Calculated properties

compound	case	method	remark	vibrational frequency in the harmonic approximation [1/cm]
(101)-oriented alpha-cristobalite SiO2 with 4.9 Q3 Si-OH surface sites per nm²	band of the antisymmetric Si-O stretch of OH bonded to Si (one mode per cell) at the reacting site after the step Si-O-H* + HfCl4 → Si-O-HfCl3* + HCl (earlier: SiCl4 binds at O-H and loses Cl as HCl, then H2O replaces the grafted group's Cl with OH, releasing HCl (three times)), 1.6 nm² supercell	DFT-PBEsol	such values missed their lab check in r2SCAN+rVV10; the product may have lower forms	965